HISS run on Sc3S2 (R-3m), (11-20) face, 5.3 Å thick layer finished: density of states within about 0.2 eV of the Fermi level = 0.678 states/eV per atom
r2SCAN+SOC run on ZnCuPt2Sc4 (R-3m), (11-20) face, 11.5 Å thick layer finished: work function = 3.70 eV